Calculations on an ordered monolayer of the thiol C4H10S (R-SH → RS* + H*, R = butyl, H* on a surface anion) on bare rutile TiO2(110) (3.49 molecules per nm², 2 per cell) with rev-vdW-DF2 (remark: this kind of calculation missed its lab check; sensitive to the slab's thickness; such tilts were far too large; protons moved, so the layer isn't quite the equation's product) yield a mean tilt of the tails from the surface normal of 54 degrees.
Calculations on the gas-phase dissociation SiF3(OtBu) → SiF3 + OtBu with PBE0-D3(BJ)//ωB97X-D3(BJ) (remark: not checked against measurements) yield a bond dissociation energy at 0 K of 5.23 eV.
With HSE06 (relaxed in HSE06), we obtain for substitutional F on the O site in amorphous Ga-Zn-O (Ga:Zn = 1:5) (at an O site originally bonded to Ga at 1.82 Å, Ga at 1.84 Å, Zn at 1.98 Å) (remark: a learned potential made the glass; not checked against measurements; one site in one model) a reaction energy of filling the O vacancy (negative if favourable) (from ½F2, charge 0 when empty and +1 when filled, Fermi level at the conduction band minimum) of -4.09 eV and a reaction energy of filling the O vacancy (negative if favourable) (from ½F2, charge +2 when empty and +1 when filled, Fermi level at the conduction band minimum) of -4.39 eV.
With r2SCAN+rVV10//rev-vdW-DF2, we obtain for the reaction Al(Cp)* → Al* + (Cp)* on Al-terminated θ-CuAl2(001) precovered with 10.9 Al per nm² (1.46 nm² cell) (remark: the same calculation in rev-vdW-DF2 missed its lab check on clean surfaces' barriers) an energy of the transition state relative to the gas-phase reactant of -1.42 eV.
Calculations on a Zn atom (with a share of the trapped electrons; neighbours O at 1.93, 2.05 and 2.25 Å; nearest metal Ga at 2.41 Å; 4.02 Å from the defect) at interstitial H (charge -1; as a hydroxyl; nearest metals Zn at 2.3 Å, Zn at 2.3 Å, Ga at 2.5 Å, Ga at 2.8 Å and In at 3.0 Å) in amorphous 1:1:2 indium-gallium-zinc oxide with DFT (r2SCAN) (remark: a learned potential made the glass; metals trap two of the electrons, and in HSE06 such forms are almost never as stable as charge +1) yield a gain of s electrons in the atom's sphere (relative to the same atom without the defect) of 0.11.
Calculations on the gas-phase oxidative addition CuCp + NH3 → CuH(NH2)Cp with transition-state theory with Eckart tunneling on r2SCAN-D4//ωB97X-D3(BJ) (remark: the same calculation in ωB97M-V missed its lab check on rates; needs a change of spin, so may be far slower; may be far slower at low pressure; the pair may be trapped as a complex; a path in another spin may be far faster) yield a log10 of the rate constant in cm³ molecule⁻¹ s⁻¹ (100 °C, triplet path, high-pressure limit) of -33.1, a log10 of the rate constant in cm³ molecule⁻¹ s⁻¹ (200 °C, triplet path, high-pressure limit) of -28.6, a log10 of the rate constant in cm³ molecule⁻¹ s⁻¹ (300 °C, triplet path, high-pressure limit) of -25.6 and a log10 of the rate constant in cm³ molecule⁻¹ s⁻¹ (400 °C, triplet path, high-pressure limit) of -23.4.
Calculations on an Ag atom dissolved interstitially in amorphous Ru70Ta30 (relaxed from the largest voids, mean over sites) with DFT (r2SCAN) (remark: not checked against measurements; a learned potential made the glass) yield a solution energy (against bulk Ag) of 1.53 eV and a solution energy at the easiest hop's saddle (against bulk Ag) of 3.31 eV.
With RPBE at r2SCAN's lattice, we obtain for Si_i in 4H-silicon carbide (4H polytype, charge 0, Cs symmetry, local vibrational mode: the highest of 4 found about its light atoms, mainly a stretch of C-Si) (remark: further local modes may be missing) a harmonic wavenumber of 1019 cm-1.
With r2SCAN+rVV10, we obtain for monoclinic (P21/c) Hf0.5Zr0.5O2 with uncompensated vacancies on 1.56% of the O sites (stress-free, one quasi-random Hf16Zr16O63 cell) (remark: not checked against measurements) an energy relative to the polar Pca21 phase of -32.8 meV per formula unit.
With PBEsol on HSE06 geometries, we obtain for a substitutional vanadium impurity at the silicon site in low quartz (silica) (charge -1, spin 1, about C2 symmetry, nucleus: Si with 4 O at 1.61 to 1.62 Å, 4.39 Å from the atom with the most spin, mean of 2 alike) a net spin on the atom (in its Voronoi cell) of 0.000 electrons.
With r2SCAN+rVV10//rev-vdW-DF2, we obtain for c-[C(C(C)(CH3))CHCHC(CH2)CHCH]* + O* → c-[C(C(C)(CH2))CHCHC(CH2)CHCH]* + OH* on Ru(0001) (remark: the same calculation in rev-vdW-DF2 missed its lab check; the barrier may be too low, as DFT didn't follow the whole path) an activation barrier from the separately adsorbed reactants of 1.68 eV.
Calculations on the reaction CF3C2H4SH → C3H4F3S* + H* (by S-H scission, with the H going to the surface's N) on pristine TiN(100) (1.16 nm² cell, gas at 10 Pa) with transition-state theory on r2SCAN+rVV10 (remark: this method missed its lab check on sticking probabilities; the product can fall back, so it assumes a further step that takes 1 s; with estimated vibrations) yield a log10 of the net rate per site in s⁻¹, ignoring competing reactions (150 °C) of -0.1, a log10 of the net rate per site in s⁻¹, ignoring competing reactions (250 °C) of -2.8, a log10 of the net rate per site in s⁻¹, ignoring competing reactions (350 °C) of -4.6 and a log10 of the net rate per site in s⁻¹, ignoring competing reactions (450 °C) of -5.9.